Simulation summary

The reaction Hf(NEtMe)4 → C12H31HfN4* + H* (by C-H scission; Hf(NEtMe)4 = tetrakis(ethylmethylamido)hafnium) at a full inhibitor layer of ethanol (bound by EtOH → C2H5O* + ½ H2; 5.7 per nm²) on Ru (0001), bare (1.57 nm² cell, gas at 10 Pa) was studied in transition-state theory on rev-vdW-DF2//r2SCAN+rVV10 (remark: not checked against measurements; a product has no bond to the surface, and might desorb; an unconfirmed saddle; the inhibitors move aside, over an unknown barrier; with estimated vibrations), where its log10 of the backward rate constant (s⁻¹) at 250 °C equals 9.1. The reaction [C6H13S]* + HfCl4 → Cl* + [C6H13S]HfCl3 at a full inhibitor layer of hexanethiol (bound by HexSH + OH* → C6H13S* + H2O; 4.2 per nm²) on a-HfO2 (6.7 OH/nm²) (1.19 nm² cell, gas at 10 Pa) was studied in transition-state theory on ωB97M-V//r2SCAN+rVV10 (remark: not checked against measurements; from a constrained structure, not a true saddle; in the adsorbed product the ligand only bridges to the surface; one patch of a glass that a learned potential made; other bonds change too; the top may be a constrained point on the way into the layer; with estimated vibrations), where its log10 of the backward rate constant (s⁻¹) at 250 °C equals 5.9. Within transition-state theory on rev-vdW-DF2//r2SCAN+rVV10, the reaction [C4H10O3P]H* + Hf(OtBu)4 → [C4H10O3P]Hf(OtBu)3* + tBuOH (Hf(OtBu)4 = tetrakis(tert-butoxo)hafnium) at a full inhibitor layer of butylphosphonic acid (bound by BuPO3H2 → PC4H10O3* + ½ H2; 5.4 per nm²), less one molecule per cell, on W (110), bare (1.48 nm² cell, gas at 10 Pa) (remark: not checked against measurements; a higher saddle may lie on the way; a product has no bond to the surface, and might desorb; an inhibitor lifts off the surface, over an unknown barrier; an unconfirmed saddle; the reference layer relaxed to a lower form; with estimated vibrations) is found to have a log10 of the backward rate constant (s⁻¹) at 250 °C of 4.2. The reaction N-H* + MoO2(acac)2 → N-MoO2(acac)* + Hacac (MoO2(acac)2 = bis(acetylacetonato)dioxomolybdenum) at a full inhibitor layer of acetic acid (bound by AcOH + NH2* → C2H3O2* + NH3; 4.3 per nm²), less one molecule per cell, on NH2/NH-terminated amorphous Si3N4 (4.3 NH2/nm², 4.3 NH/nm²) (1.16 nm² cell, gas at 10 Pa) was studied in transition-state theory on r2SCAN+rVV10 (remark: not checked against measurements; its edge-sharing tetrahedra may be unusually reactive; one patch of a glass that a learned potential made; the slab has a lower form; with estimated vibrations), where its log10 of the backward rate constant (s⁻¹) at 250 °C equals 3.1 and its lg of the reactive collision probability at the surface at 250 °C equals -11.2. The reaction [C2H5O]* + MoCl5 → Cl* + [C2H5O]MoCl4 at a full inhibitor layer of ethanol (bound by EtOH + OH* → C2H5O* + H2O; 5.6 per nm²), less one molecule per cell, on model native oxide of Cu: Cu2O(100), bridging OH coverage 5.6 per nm² (1.43 nm² cell, gas at 10 Pa) was studied in transition-state theory on r2SCAN+rVV10 (remark: not checked against measurements; from a constrained structure, not a true saddle; in the adsorbed product the ligand only bridges to the surface; other bonds change too; with estimated vibrations), where its log10 of the backward rate constant (s⁻¹) at 400 °C equals 9.7. Within transition-state theory on optB88-vdW//r2SCAN+rVV10, the reaction RuO4 → RuO3* + O* at a full inhibitor layer of butanoic acid (bound by nPrCOOH → C4H7O2* + ½ H2; 6.1 per nm²), less one molecule per cell, on bare Cu(111) (1.48 nm² cell, gas at 10 Pa) (remark: not checked against measurements; from a constrained structure, not a true saddle; the inhibitors move aside, over an unknown barrier; the rate leaves out the wait in a deeper state, so may be far too fast; the top may be a constrained point on the way into the layer; with estimated vibrations) is found to have a log10 of the backward rate constant (s⁻¹) at 250 °C of -0.1 and a lg of the reactive collision probability at the surface at 250 °C of -0.1. Within transition-state theory on r2SCAN+rVV10, the reaction [C2H5O]* + MoF6 → F* + [C2H5O]MoF5 at a full inhibitor layer of ethanol (bound by EtOH → C2H5O* + ½ H2; 6.7 per nm²) on bare TiN(100) slab (1.78 nm² cell, gas at 10 Pa) (remark: not checked against measurements; each molecule is taken to wait as the bound ion; from a constrained structure, not a true saddle; other bonds change too; with estimated vibrations) is found to have a log10 of the backward rate constant (s⁻¹) at 400 °C of 5.7. The reaction C2H3O2* + H2O → AcOH + OH* at a full inhibitor layer of acetic acid (bound by AcOH + OH* → C2H3O2* + H2O; 3.9 per nm²) on a-Ta2O5 (4.7 OH/nm²) (1.27 nm² cell, gas at 10 Pa) was studied in transition-state theory on ωB97M-V//r2SCAN+rVV10 (remark: r2SCAN+rVV10 missed its lab check on layers' densities and losses; one patch of a glass that a learned potential made; the reference surface relaxed to a lower form; the slab has a lower form), where its log10 of the backward rate constant (s⁻¹) at 250 °C equals 13.0, its −k_B d ln k_des/d(1/T) of the gaseous product at 250 °C equals 1.34 eV, its base-10 logarithm of the product desorption rate constant in s⁻¹ at 250 °C equals 5.0 and its lg of the reactive collision probability at the surface at 250 °C equals -5.6. Within transition-state theory on HSE06-D3(BJ)//r2SCAN+rVV10, the reaction [C2H3O2]* + Hf(NMe2)4 → NMe2* + [C2H3O2]Hf(NMe2)3* (Hf(NMe2)4 = tetrakis(dimethylamido)hafnium) at a full inhibitor layer of acetic acid (bound by AcOH + OH* → C2H3O2* + H2O; 4.1 per nm²) on a-TiO2 (4.1 OH/nm²) (1.46 nm² cell, gas at 10 Pa) (remark: not checked against measurements; a higher saddle may lie on the way; an unconfirmed saddle; in the adsorbed product the ligand only bridges to the surface; one patch of a glass that a learned potential made; with estimated vibrations) is found to have a log10 of the backward rate constant (s⁻¹) at 250 °C of 8.7. The reaction O-H* + AlCl3 → O-AlCl2* + HCl on a-SiO2 (4.1 OH/nm²) (1.45 nm² cell, gas at 10 Pa) was studied in transition-state theory on ωB97M-V//r2SCAN+rVV10 (remark: r2SCAN+rVV10 missed its lab check on sticking probabilities; one patch of a glass that a learned potential made; the slab has a lower form), where its log10 of the backward rate constant (s⁻¹) at 250 °C equals 11.3 and its lg of the reactive collision probability at the surface at 250 °C equals 0.0. The reaction MoOF4 → MoOF3* + F* at a full inhibitor layer of butanethiol (bound by BuSH → C4H9S* + ½ H2; 5.9 per nm²) on Mo (110), bare (1.54 nm² cell, gas at 10 Pa) was studied in transition-state theory on r2SCAN+rVV10 (remark: not checked against measurements; from a constrained structure, not a true saddle; the inhibitors move aside, over an unknown barrier; the top may be a constrained point on the way into the layer; with estimated vibrations), where its log10 of the backward rate constant (s⁻¹) at 400 °C equals -0.5. The reaction [C4H9O3P]H* + HfCl4 → [C4H9O3P]HfCl3* + HCl at a full inhibitor layer of butylphosphonic acid (bound by BuPO3H2 + OH* → PC4H10O3* + H2O; 3.4 per nm²) on amorphous MoO3 with 4.1 OH/nm² (model of the native oxide on Mo) (1.46 nm² cell, gas at 10 Pa) was studied in transition-state theory on rev-vdW-DF2//r2SCAN+rVV10 (remark: not checked against measurements; a chelated product may be lower; from a constrained structure, not a true saddle; one patch of a glass that a learned potential made; with estimated vibrations), where its log10 of the backward rate constant (s⁻¹) at 250 °C equals 10.4. Within transition-state theory on r2SCAN+rVV10, the reaction Ru(EtCp)2 → C14H17Ru* + H* (by C-H scission; Ru(EtCp)2 = bis(ethylcyclopentadienyl)ruthenium) at a full inhibitor layer of aniline (bound by aniline → C6H6N* + ½ H2; 3.4 per nm²), less one molecule per cell, on bare WC(0001), ending in W (0.88 nm² cell, gas at 10 Pa) (remark: not checked against measurements; with estimated vibrations) is found to have a log10 of the backward rate constant (s⁻¹) at 250 °C of 4.1 and a lg of the reactive collision probability at the surface at 250 °C of 0.0. Within transition-state theory on r2SCAN+rVV10, the reaction HfCl4 → HfCl4 (which only trades Cl with the surface, and is left with no bond to it) on 2×1-reconstructed Si(100) with both atoms of each dimer terminated by one Cl apiece (1.18 nm² cell, gas at 10 Pa) (remark: this method missed its lab check on sticking probabilities; a product has no bond to the surface, and might desorb) is found to have a log10 of the backward rate constant (s⁻¹) at 250 °C of 3.3. Within transition-state theory on optB88-vdW//r2SCAN+rVV10, the reaction O-H* + HfCl4 → O-HfCl3* + HCl on hydroxylated m-ZrO2(-111) with 4.5 bridging OH/nm² (1.33 nm² cell, gas at 10 Pa) (remark: r2SCAN+rVV10 missed its lab check on sticking probabilities; a higher saddle may lie on the way; an unconfirmed saddle; the saddle covers only part of the step; the saddle may be that of another motion; with estimated vibrations) is found to have a log10 of the backward rate constant (s⁻¹) at 250 °C of 10.6 and a lg of the reactive collision probability at the surface at 250 °C of 0.0. Within transition-state theory on HSE06-D3(BJ)//r2SCAN+rVV10, the reaction [C2H5O]* + Mo(NtBu)2(NMe2)2 → NMe2* + [C2H5O]Mo(NtBu)2(NMe2) (Mo(NtBu)2(NMe2)2 = bis(tert-butylimido)bis(dimethylamido)molybdenum) at a full inhibitor layer of ethanol (bound by EtOH + OH* → C2H5O* + H2O; 5.4 per nm²) on a-Al2O3 (7.2 OH/nm²) (1.11 nm² cell, gas at 10 Pa) (remark: not checked against measurements; from a constrained structure, not a true saddle; in the adsorbed product the ligand only bridges to the surface; one patch of a glass that a learned potential made; the constraint may raise the top; the products lie above the transition state; the slab has a lower form; with estimated vibrations) is found to have a log10 of the backward rate constant (s⁻¹) at 250 °C of 9.0.